Computed values

Compound  Symmetry  System  Theory  Remark  Result
SnBiSbTe4  R3m  sheet, 1 layer  rev-vdW-DF2  -  conduction band minimum below the vacuum level 4.47 eV
Sr2PdO3  Immm  (001) surface, 6.4 Å film  r²SCAN  -  E_surf 0.74 J m⁻²
PdSeS  P21/c  neutral Se vacancy, 24-atom cell, from the pure elements  r2SCAN+rVV10  doubtful: it includes the strain energy of another functional's geometry  energy of formation 1.77 eV
WSe₂  -  freestanding sheet  GGA-PBEsol  -  valence band maximum below the vacuum level 5.13 eV